Simulation summary

Task: estimate the r2SCAN+rVV10 result for the reaction SiMe3(NMe2) → SiMe3* + NMe2* (dissociative adsorption) on Re(0001) clean surface (1.05 nm² cell) (remark: not checked against measurements).
Answer: reactant adsorption energy (negative if bound) -1.45 eV and energy of the product relative to the separated reactants -2.11 eV

Task: estimate the HSE06-D3(BJ)//r2SCAN+rVV10 result for the reaction O-Ta(NtBu)(NEtMe)2* + H2O → O-Ta(NtBu)(NEtMe)(OH)* + HNEtMe (co-reactant's ligand exchange; following O-H* + Ta(NtBu)(NEtMe)3 → O-Ta(NtBu)(NEtMe)2* + HNEtMe; the grafted Ta is bonded to one O of the surface) on α-cristobalite SiO2(101) with 4.9 single silanols per nm² (1.63 nm² cell) (remark: not checked against measurements; the reference surface relaxed to a lower form).
Answer: E$_{ads}$ before reaction (negative = bound) -0.70 eV, reaction energy from separated reactants to separated products 0.22 eV, overall reaction energy at the most favourable site found (isolated reactants → isolated products) -0.40 eV, energy of reaction with all products still adsorbed, relative to the isolated reactants -0.60 eV and energy change on desorption of the product molecule (adsorbed → gas) 0.82 eV

Q: What does r2SCAN+rVV10 give for the reaction Si-H* + Ge(NMe2)4 → Si-Ge(NMe2)3* + HNMe2 (ligand exchange on a hydrogen-ended surface) on dimerized silicon (100)-(2×1) with one Si–H bond per dimer atom (1.18 nm² cell) (remark: not checked against measurements)?
A: The E$_{ads}$ before reaction (negative = bound) is -0.67 eV, the reaction energy from separated reactants to separated products is -0.74 eV, the energy of reaction with all products still adsorbed, relative to the isolated reactants is -1.08 eV and the energy change on desorption of the product molecule (adsorbed → gas) is 0.35 eV.

Task: estimate the r2SCAN+rVV10 result for the reaction N-Ta(NH2)(NMe2)3* + NH3 → N-Ta(NH2)2(NMe2)2* + HNMe2 (co-reactant's ligand exchange; following N-H* + Ta(NMe2)5 → N-Ta(NMe2)4* + HNMe2 and then N-Ta(NMe2)4* + NH3 → N-Ta(NH2)(NMe2)3* + HNMe2; the grafted Ta is bonded to one NH of the surface) on β-Si3N4(0001) with 6.0 NH2 and 6.0 NH per nm² (1.50 nm² cell) (remark: not checked against measurements).
Answer: E$_{ads}$ before reaction (negative = bound) -0.49 eV, reaction energy from separated reactants to separated products 0.06 eV, overall reaction energy at the most favourable site found (isolated reactants → isolated products) -0.06 eV, energy of reaction with all products still adsorbed, relative to the isolated reactants -0.04 eV and energy change on desorption of the product molecule (adsorbed → gas) 0.09 eV

Q: What does RPBE//r2SCAN+rVV10 give for the reaction AsH3(g) → AsH2* + H* (dissociative adsorption; AsH2 goes to the Ga adatom and H to the N rest atom) at an adatom and the nearest rest atom (bare Ga and bare N) on bare GaN(000$\bar{1}$)-2×2 surface with Ga adatoms (1.05 nm² cell) (remark: not checked against measurements)?
A: The reactant adsorption energy (negative if bound) is -0.29 eV and the energy of the product relative to the separated reactants is -2.94 eV.

Task: estimate the r2SCAN+rVV10 result for the reaction O-H* + WF6 → O-WF5* + HF (first ligand exchange) on hydroxylated monoclinic ZrO2(-111), with 2.3 terminal OH, 2.3 bridging OH and 2.3 H2O per nm² (1.33 nm² cell) (remark: not checked against measurements).
Answer: E$_{ads}$ before reaction (negative = bound) -2.03 eV, reaction energy from separated reactants to separated products -1.48 eV, overall reaction energy at the most favourable site found (isolated reactants → isolated products) -1.59 eV, energy of reaction with all products still adsorbed, relative to the isolated reactants -2.10 eV and energy change on desorption of the product molecule (adsorbed → gas) 0.62 eV

Q: What does RPBE//r2SCAN+rVV10 give for the reaction GeH3CH3(g) → GeH2CH3* + H* (dissociative adsorption) at neighbouring atoms of two dimers in one row (bare Ge and bare Ge) on clean germanium (001) surface with a 2×1 reconstruction (2.56 nm² cell) (remark: not checked against measurements)?
A: The reactant adsorption energy (negative if bound) is 0.17 eV and the energy of the product relative to the separated reactants is -0.76 eV.

Q: What does rev-vdW-DF2//r2SCAN+rVV10 give for the ligand transfer F* + Sn(acac)2 → acac* + SnF(acac), which hands acac to a top Y atom (originally bonded to 8 F) on YF$_3$ (010) (1.66 nm² cell) (remark: not checked against measurements)?
A: The reactant adsorption energy before reaction (negative means binding) is -0.90 eV, the reaction energy from the separated reactants to the separated products is -0.04 eV, the energy of the adsorbed products relative to the separated reactants, before desorption is -1.15 eV, the energy of the desorbed gaseous product relative to its adsorbed state is 1.11 eV and the ΔE (separated reactants → separated products, most stable surface structure found) is -0.24 eV.

Q: What does rev-vdW-DF2//r2SCAN+rVV10 give for the ligand transfer F* + SiH4 → H* + SiH3F, which hands H to a top Zn atom (originally bonded to 4 F and 1 O) on surface-fluorinated wurtzite ZnO(10$\bar{1}$0), θ(F) = 11.9 nm⁻² (1.34 nm² cell) (remark: not checked against measurements; the surface is metastable, as it has a lower form)?
A: The reactant adsorption energy before reaction (negative means binding) is -0.23 eV, the reaction energy from the separated reactants to the separated products is 0.16 eV, the energy of the adsorbed products relative to the separated reactants, before desorption is -0.34 eV, the energy of the desorbed gaseous product relative to its adsorbed state is 0.49 eV and the ΔE (separated reactants → separated products, most stable surface structure found) is -0.18 eV.

Task: estimate the rev-vdW-DF2//r2SCAN+rVV10 result for the reaction O-SnBr3* + H2O → O-SnBr2(OH)* + HBr (co-reactant's ligand exchange; following O-H* + SnBr4 → O-SnBr3* + HBr; the grafted Sn is bonded to one O and two OH of the surface) on hydroxylated β-Ga$_2$O$_3$ substrate, (010) face, OH site density 5.8 nm^-2 (terminal) and 5.8 nm^-2 (bridging) (1.37 nm² cell) (remark: not checked against measurements).
Answer: reactant adsorption energy (negative if bound) -0.80 eV, reaction energy from separated reactants to separated products 0.70 eV and reaction energy from separated reactants to separated products, best site found 0.46 eV

Task: estimate the HSE06-D3(BJ)//r2SCAN+rVV10 result for the reaction Ga(C2H5)3(g) → Ga(C2H5)2* + C2H5* (dissociative adsorption; Ga(C2H5)2 goes to the P atom and C2H5 to the In atom) at two top atoms that face each other across a trough (bare In and bare P) on clean (110) surface of InP (1.47 nm² cell) (remark: not checked against measurements).
Answer: reactant adsorption energy (negative if bound) -1.69 eV and energy of the product relative to the separated reactants -1.64 eV

Task: estimate the r2SCAN+rVV10 result for the etch step SF6(g) → 2 F (each on 2 Hf) + SF4 (on 1 O), with the surface's O-Hf formed, and Hf-O parted (SF6 breaking its S-F bond) on bare monoclinic HfO2(001) (1.06 nm² cell) (remark: not checked against measurements; the surface is metastable, as it has a lower form).
Answer: reactant adsorption energy before reaction (negative means binding) -0.45 eV and E(product) − E(separated reactants) -3.66 eV